Computed values

[B3LYP-D4/C-PCM with no outer waters] aqueous [FeF4(H2O)2]⁻, octahedral, sextet: shortest bond length from Fe to F = 1.892 Å, longest bond length from Fe to F = 1.909 Å, bond length from Fe to water = 2.248 Å